Calculated properties

Crystal; Symmetry; System; experiment; Theory; Remark; Result
ZnSiN2; P3m1, no. 156; -; ZnSiN2 (Pna21): refractive index = 2.18 (film, at 676.4 nm, in the basal plane, TM guided mode, assumed to be n_y); DFT-PBE; doubtful; "direction-averaged optical dielectric constant 6.093; static refractive index n(0) averaged over directions 2.469"
ordered Mg0.25Zn0.75O; P3m1, no. 156; uniaxial strain ∥ [0001]: -2%; -; DFT-PBE; doubtful; direction-averaged optical dielectric constant 4.405
WSSe; Pm, no. 6; (001)-plane biaxial strain: -1.2%; -; PBE+D3(BJ); doubtful; "direction-averaged optical dielectric constant 12.37; static refractive index n(0) averaged over directions 3.517"
rock salt AgCl; Fm-3m, no. 225; -; electronic permittivity = 4.2 (rocksalt), refractive index = 2.071 (cubic, 293 K); PBE+D3; -; "direction-averaged optical dielectric constant 5.265; static refractive index n(0) averaged over directions 2.295; birefringence n∥ − n⊥ relative to the optic axis 0.000"
cadmium tin sulfide (CdSnS2); R3m, no. 160; uniaxial strain ∥ [1-100]: -1.5%; -; PBE+D3(BJ); doubtful; "direction-averaged optical dielectric constant 9.297; static refractive index n(0) averaged over directions 3.049"
ordered In0.5Al0.5N; P3m1, no. 156; uniaxial strain ∥ [0001]: +1.5%; -; DFT (LDA); doubtful; direction-averaged optical dielectric constant 6.475
aluminum phosphide (AlP); F-43m, no. 216; lattice fixed to that of AlAs; "unstrained AlP (cubic, F-43m): electronic permittivity = 7.4; unstrained AlP (zincblende, F-43m): refractive index = 3 (298 K)"; DFT-PBE; -; "direction-averaged optical dielectric constant 8.558; static refractive index n(0) averaged over directions 2.925; birefringence n∥ − n⊥ relative to the optic axis 0.000"
sodium silver sulfide (NaAg3S2); Fd-3m, no. 227; -; -; DFT (LDA); doubtful; "direction-averaged optical dielectric constant 8.815; static refractive index n(0) averaged over directions 2.969"